First-principles data

multilayer WS₂ with 4 layers in AbA–BcB–CbC–BcB registry, sites labeled bottom to top, uppercase for anions and lowercase for cations / optB86b-vdW (remark: not checked against measurements; this method probably binds layers somewhat too strongly) / interlayer binding energy (per interface): 25.26 meV/Å²
heterobilayer with PtSe₂ on top of polar CuBiP₂S₆, cells: √3×√3 on 1×1, rotation: 30°, strained to fit: polar layer, its dipole: toward PtSe₂, its contact side: with Cu / rev-vdW-DF2 (remark: not checked against measurements; sensitive to the choice of valence shells) / interlayer binding energy: 18.88 meV/Å² / interlayer spacing between the facing atomic planes: 2.870 Å
bilayer of GaSe-type Ga2SSe (S-Ga-Ga-Se from the bottom) sliding from AbbA BccB to AbbA CaaC stacking, sites labeled bottom to top, uppercase for anions and lowercase for cations / LDA (remark: not checked against measurements; the LDA lacks long-range dispersion) / interlayer binding energy (in AbbA BccB stacking): 8.81 meV/Å²
bilayer of GaSe-type GaInSe2 (Se-In-Ga-Se from the bottom) on GaSe-type GaInSe2 (Se-Ga-In-Se from the bottom) sliding from AbbA BccB to AbbA CaaC stacking, sites labeled bottom to top, uppercase for anions and lowercase for cations / optB86b-vdW (remark: not checked against measurements; sensitive to the choice of valence shells) / interlayer binding energy: 18.97 meV/Å² / sliding barrier: 16.01 meV per unit cell / sliding barrier per area: 1.220 meV/Å² / peak interlayer shear stress: 273 MPa
a 4-layer stack of GaS in AbbA BccB CaaC BccB stacking, sites lettered from the bottom, anions in capitals / r²SCAN+rVV10 (remark: not checked against measurements) / interlayer binding energy (per interface): 15.56 meV/Å² / electrostatic potential step (vacuum above minus below): -10.4 mV / out-of-plane 2D polarization (positive upward): -0.092 pC/m
heterobilayer with ZrS₂ on top of polar CuBiP₂S₆, √3×√3 on 1×1, 30° twist, polar layer lattice-matched by strain, its polarization P directed away from ZrS₂, contact at its Cu-free surface / rev-vdW-DF2 (remark: not checked against measurements; this method probably binds layers somewhat too strongly) / interlayer binding energy: 17.53 meV/Å²
a parallel bilayer of GaSe-type AlSe on SnS2 sliding from AbC AbbA to AbC BccB stacking, sites lettered from the bottom, anions in capitals, strained to a common lattice / optB86b-vdW (remark: not checked against measurements; sensitive to the choice of valence shells) / interlayer binding energy (in AbC AbbA stacking): 19.69 meV/Å² / sliding barrier (out of AbC AbbA stacking): 17.40 meV per unit cell / sliding barrier per area (out of AbC AbbA stacking): 1.460 meV/Å² / sliding barrier (out of AbC BccB stacking): 14.56 meV per unit cell / peak interlayer shear stress (out of AbC AbbA stacking): 339 MPa
parallel bilayer of boron phosphide sliding from Ab Bc to Ab Ca stacking, sites labeled bottom to top, uppercase for anions and lowercase for cations / LDA (remark: not checked against measurements; the LDA lacks long-range dispersion) / interlayer binding energy: 10.90 meV/Å²
monolayer WS2 on a polar monolayer of α-In2Se3, √7×√7 on 2×2 cells, rotated by 19°, the polar layer strained to fit, the polar layer's dipole away from WS2, which lies on its sixfold side / r²SCAN+rVV10 (remark: not checked against measurements) / interlayer binding energy: 14.99 meV/Å² / interlayer spacing between the facing atomic planes: 3.350 Å / electrostatic potential step (vacuum above minus below): -1.099 V / electron transfer from the polar layer to WS2: -4.08 ×10¹² cm⁻²
4L-WSe₂ (AbA/CaC/AcA/CaC), sites labeled bottom to top, uppercase for anions and lowercase for cations / optB86b-vdW (remark: not checked against measurements; sensitive to the choice of valence shells) / interlayer binding energy (per interface): 25.19 meV/Å²
ZrSSe over SnSe₂ (S, Zr and Se planes from the bottom up) under AbC AbC-to-AbC BcA sliding, anion positions in capital letters, lowest plane first, strained to remove the lattice mismatch / LDA (remark: not checked against measurements; the LDA lacks long-range dispersion) / interlayer binding energy (in AbC AbC stacking): 11.96 meV/Å²